DFT results

bare platinum(111) versus amorphous HfO2, OH coverage 6.7 nm⁻², initial uptake of tetrakis(dimethylamido)hafnium after the inhibitor acetylacetone (enol) (100 Pa; a full layer wherever it stays), precursor at 10 Pa; transition-state theory on r2SCAN+rVV10 (no better than guessing on published processes) (remark: this method missed its lab check on sticking probabilities; first steps on ideal surfaces, not a film's selectivity; one patch of a glass that a learned potential made; the limits are for a further step that takes 1 s or no time; this approach missed its lab check on selectivity; uptake on HfO2 may be too low); lower limit of the common logarithm of the Pt(111)-to-HfO2 uptake-rate ratio at 150 °C 13.2; lower limit of the common logarithm of the Pt(111)-to-HfO2 uptake-rate ratio at 250 °C 10.8; lower limit of the common logarithm of the Pt(111)-to-HfO2 uptake-rate ratio at 350 °C 9.2; upper bound for the uptake rate on Pt(111) relative to that on HfO2, as log10, at 150 °C 20.0; upper bound for the uptake rate on Pt(111) relative to that on HfO2, as log10, at 250 °C 19.1; upper bound for the uptake rate on Pt(111) relative to that on HfO2, as log10, at 350 °C 18.0